- AgYSrTe₂S (Cmcm): r²SCAN+rVV10 phonon free energy Fph(50 K) 21 meV per atom, phonon free energy Fph(100 K) 15 meV per atom, phonon free energy Fph(200 K) -11 meV per atom, phonon free energy Fph(298 K) -49 meV per atom, phonon free energy Fph(600 K) -209 meV per atom, phonon free energy Fph(1000 K) -481 meV per atom
- CrPS₄ (P1̄): r²SCAN+rVV10 phonon free energy Fph(50 K) 51 meV per atom, phonon free energy Fph(100 K) 49 meV per atom, phonon free energy Fph(200 K) 36 meV per atom, phonon free energy Fph(298 K) 15 meV per atom, phonon free energy Fph(600 K) -90 meV per atom, phonon free energy Fph(1000 K) -286 meV per atom
- Y₂Si₄CN₆ (P2₁/c): r2SCAN meta-GGA phonon free energy Fph(50 K) 96 meV per atom, phonon free energy Fph(100 K) 95 meV per atom, phonon free energy Fph(200 K) 89 meV per atom, phonon free energy Fph(298 K) 79 meV per atom, phonon free energy Fph(600 K) 16 meV per atom, phonon free energy Fph(1000 K) -119 meV per atom
- CdZn3Se4 (P-43m): r2SCAN meta-GGA phonon free energy Fph(50 K) 26 meV per atom, phonon free energy Fph(100 K) 21 meV per atom, phonon free energy Fph(200 K) -2 meV per atom, phonon free energy Fph(298 K) -36 meV per atom, phonon free energy Fph(600 K) -184 meV per atom, phonon free energy Fph(1000 K) -440 meV per atom
- HfMnO₃ (R3̄): r²SCAN+U phonon free energy Fph(50 K) 60 meV per atom, phonon free energy Fph(100 K) 58 meV per atom, phonon free energy Fph(200 K) 48 meV per atom, phonon free energy Fph(298 K) 30 meV per atom, phonon free energy Fph(600 K) -62 meV per atom, phonon free energy Fph(1000 K) -241 meV per atom
- TlI (Cmcm): r²SCAN+rVV10 phonon free energy Fph(50 K) 5 meV per atom, phonon free energy Fph(100 K) -10 meV per atom, phonon free energy Fph(200 K) -56 meV per atom, phonon free energy Fph(298 K) -115 meV per atom, phonon free energy Fph(600 K) -340 meV per atom, phonon free energy Fph(1000 K) -699 meV per atom
- CuAu-ordered InGaSb2 (P-4m2): r²SCAN+rVV10 phonon free energy Fph(50 K) 23 meV per atom, phonon free energy Fph(100 K) 17 meV per atom, phonon free energy Fph(200 K) -9 meV per atom, phonon free energy Fph(298 K) -46 meV per atom, phonon free energy Fph(600 K) -204 meV per atom, phonon free energy Fph(1000 K) -472 meV per atom
- NbO₂I (Pnma): r²SCAN+rVV10 phonon free energy Fph(50 K) 56 meV per atom, phonon free energy Fph(100 K) 53 meV per atom, phonon free energy Fph(200 K) 39 meV per atom, phonon free energy Fph(298 K) 16 meV per atom, phonon free energy Fph(600 K) -91 meV per atom, phonon free energy Fph(1000 K) -289 meV per atom
- Ti₅GeSb₂ (I4/mcm): r2SCAN meta-GGA phonon free energy Fph(50 K) 36 meV per atom, phonon free energy Fph(100 K) 33 meV per atom, phonon free energy Fph(200 K) 18 meV per atom, phonon free energy Fph(298 K) -8 meV per atom, phonon free energy Fph(600 K) -130 meV per atom, phonon free energy Fph(1000 K) -350 meV per atom
- TiMgN₂ (Pnma): r2SCAN meta-GGA phonon free energy Fph(50 K) 79 meV per atom, phonon free energy Fph(100 K) 79 meV per atom, phonon free energy Fph(200 K) 74 meV per atom, phonon free energy Fph(298 K) 63 meV per atom, phonon free energy Fph(600 K) -5 meV per atom, phonon free energy Fph(1000 K) -148 meV per atom
- PaK₂F₇ (C2/c): r2SCAN meta-GGA phonon free energy Fph(50 K) 42 meV per atom, phonon free energy Fph(100 K) 38 meV per atom, phonon free energy Fph(200 K) 22 meV per atom, phonon free energy Fph(298 K) -3 meV per atom, phonon free energy Fph(600 K) -122 meV per atom, phonon free energy Fph(1000 K) -338 meV per atom
- monoclinic TaS₃ (P2₁/m): r²SCAN+rVV10 phonon free energy Fph(50 K) 46 meV per atom, phonon free energy Fph(100 K) 44 meV per atom, phonon free energy Fph(200 K) 31 meV per atom, phonon free energy Fph(298 K) 9 meV per atom, phonon free energy Fph(600 K) -99 meV per atom, phonon free energy Fph(1000 K) -300 meV per atom
- UCoGa5 (P4/mmm): r2SCAN meta-GGA phonon free energy Fph(50 K) 28 meV per atom, phonon free energy Fph(100 K) 24 meV per atom, phonon free energy Fph(200 K) 4 meV per atom, phonon free energy Fph(298 K) -27 meV per atom, phonon free energy Fph(600 K) -166 meV per atom, phonon free energy Fph(1000 K) -409 meV per atom
- ScSiTe3 (P-31m): r²SCAN+rVV10 phonon free energy Fph(50 K) 30 meV per atom, phonon free energy Fph(100 K) 24 meV per atom, phonon free energy Fph(200 K) 1 meV per atom, phonon free energy Fph(298 K) -33 meV per atom, phonon free energy Fph(600 K) -179 meV per atom, phonon free energy Fph(1000 K) -433 meV per atom
- double perovskite Ba2ScTaO6 (Fm-3m): r2SCAN meta-GGA phonon free energy Fph(50 K) 56 meV per atom, phonon free energy Fph(100 K) 54 meV per atom, phonon free energy Fph(200 K) 42 meV per atom, phonon free energy Fph(298 K) 22 meV per atom, phonon free energy Fph(600 K) -78 meV per atom, phonon free energy Fph(1000 K) -267 meV per atom
- CoMn2Ti2S8 (C2/m): r2SCAN meta-GGA phonon free energy Fph(50 K) 40 meV per atom, phonon free energy Fph(100 K) 38 meV per atom, phonon free energy Fph(200 K) 24 meV per atom, phonon free energy Fph(298 K) 0.0 meV per atom, phonon free energy Fph(600 K) -115 meV per atom, phonon free energy Fph(1000 K) -325 meV per atom
- Ba₃GaB₃O₉ (R3̄): r2SCAN meta-GGA phonon free energy Fph(50 K) 86 meV per atom, phonon free energy Fph(100 K) 84 meV per atom, phonon free energy Fph(200 K) 74 meV per atom, phonon free energy Fph(298 K) 58 meV per atom, phonon free energy Fph(600 K) -26 meV per atom, phonon free energy Fph(1000 K) -188 meV per atom
- HfO₂ (Pmn2₁): r2SCAN meta-GGA phonon free energy Fph(50 K) 68 meV per atom, phonon free energy Fph(100 K) 67 meV per atom, phonon free energy Fph(200 K) 58 meV per atom, phonon free energy Fph(298 K) 42 meV per atom, phonon free energy Fph(600 K) -43 meV per atom, phonon free energy Fph(1000 K) -210 meV per atom
- Ni₃O₄ (Cmmm): r²SCAN+U phonon free energy Fph(50 K) 74 meV per atom, phonon free energy Fph(100 K) 73 meV per atom, phonon free energy Fph(200 K) 67 meV per atom, phonon free energy Fph(298 K) 55 meV per atom, phonon free energy Fph(600 K) -18 meV per atom, phonon free energy Fph(1000 K) -169 meV per atom
- TiCr2 (Fd-3m): r2SCAN meta-GGA phonon free energy Fph(50 K) 46 meV per atom, phonon free energy Fph(100 K) 45 meV per atom, phonon free energy Fph(200 K) 35 meV per atom, phonon free energy Fph(298 K) 16 meV per atom, phonon free energy Fph(600 K) -84 meV per atom, phonon free energy Fph(1000 K) -275 meV per atom
- FeSbSe (P2₁/c): r2SCAN meta-GGA phonon free energy Fph(50 K) 37 meV per atom, phonon free energy Fph(100 K) 35 meV per atom, phonon free energy Fph(200 K) 20 meV per atom, phonon free energy Fph(298 K) -5 meV per atom, phonon free energy Fph(600 K) -123 meV per atom, phonon free energy Fph(1000 K) -339 meV per atom
- HfCs₂Ge₃O₉ (P6₃/m): r2SCAN meta-GGA phonon free energy Fph(50 K) 64 meV per atom, phonon free energy Fph(100 K) 61 meV per atom, phonon free energy Fph(200 K) 47 meV per atom, phonon free energy Fph(298 K) 25 meV per atom, phonon free energy Fph(600 K) -78 meV per atom, phonon free energy Fph(1000 K) -270 meV per atom
- K2Ni3F8 (C2/m): r²SCAN+U phonon free energy Fph(50 K) 47 meV per atom, phonon free energy Fph(100 K) 45 meV per atom, phonon free energy Fph(200 K) 32 meV per atom, phonon free energy Fph(298 K) 11 meV per atom, phonon free energy Fph(600 K) -96 meV per atom, phonon free energy Fph(1000 K) -295 meV per atom
- TlAs₂O₆ (P3̄1m): r2SCAN meta-GGA phonon free energy Fph(50 K) 76 meV per atom, phonon free energy Fph(100 K) 74 meV per atom, phonon free energy Fph(200 K) 65 meV per atom, phonon free energy Fph(298 K) 49 meV per atom, phonon free energy Fph(600 K) -33 meV per atom, phonon free energy Fph(1000 K) -195 meV per atom
- HfTe3 (P21/m): r²SCAN+rVV10 phonon free energy Fph(50 K) 19 meV per atom, phonon free energy Fph(100 K) 12 meV per atom, phonon free energy Fph(200 K) -16 meV per atom, phonon free energy Fph(298 K) -56 meV per atom, phonon free energy Fph(600 K) -223 meV per atom, phonon free energy Fph(1000 K) -504 meV per atom
- Ca₄BaSe₅ (C2/m): r²SCAN+rVV10 phonon free energy Fph(50 K) 25 meV per atom, phonon free energy Fph(100 K) 21 meV per atom, phonon free energy Fph(200 K) -1 meV per atom, phonon free energy Fph(298 K) -34 meV per atom, phonon free energy Fph(600 K) -179 meV per atom, phonon free energy Fph(1000 K) -431 meV per atom
- CuLiO₂ (C2/m): r2SCAN meta-GGA phonon free energy Fph(50 K) 69 meV per atom, phonon free energy Fph(100 K) 68 meV per atom, phonon free energy Fph(200 K) 61 meV per atom, phonon free energy Fph(298 K) 47 meV per atom, phonon free energy Fph(600 K) -33 meV per atom, phonon free energy Fph(1000 K) -194 meV per atom
- SnCdCu₂Se₂S₂ (Fmm2): r2SCAN meta-GGA phonon free energy Fph(50 K) 28 meV per atom, phonon free energy Fph(100 K) 23 meV per atom, phonon free energy Fph(200 K) 0.0 meV per atom, phonon free energy Fph(298 K) -33 meV per atom, phonon free energy Fph(600 K) -178 meV per atom, phonon free energy Fph(1000 K) -431 meV per atom
- PdP₃ (Im3̄): r2SCAN meta-GGA phonon free energy Fph(50 K) 49 meV per atom, phonon free energy Fph(100 K) 47 meV per atom, phonon free energy Fph(200 K) 36 meV per atom, phonon free energy Fph(298 K) 16 meV per atom, phonon free energy Fph(600 K) -86 meV per atom, phonon free energy Fph(1000 K) -278 meV per atom
- AuCuF₄ (P1̄): r2SCAN meta-GGA phonon free energy Fph(50 K) 43 meV per atom, phonon free energy Fph(100 K) 39 meV per atom, phonon free energy Fph(200 K) 23 meV per atom, phonon free energy Fph(298 K) -3 meV per atom, phonon free energy Fph(600 K) -123 meV per atom, phonon free energy Fph(1000 K) -341 meV per atom
- antiferroelectric orthorhombic HfPbO₃: r2SCAN meta-GGA phonon free energy Fph(50 K) 50 meV per atom, phonon free energy Fph(100 K) 46 meV per atom, phonon free energy Fph(200 K) 30 meV per atom, phonon free energy Fph(298 K) 5 meV per atom, phonon free energy Fph(600 K) -111 meV per atom, phonon free energy Fph(1000 K) -322 meV per atom
- PbFCl-type CaHCl (P4/nmm): r2SCAN meta-GGA phonon free energy Fph(50 K) 79 meV per atom, phonon free energy Fph(100 K) 77 meV per atom, phonon free energy Fph(200 K) 66 meV per atom, phonon free energy Fph(298 K) 46 meV per atom, phonon free energy Fph(600 K) -46 meV per atom, phonon free energy Fph(1000 K) -221 meV per atom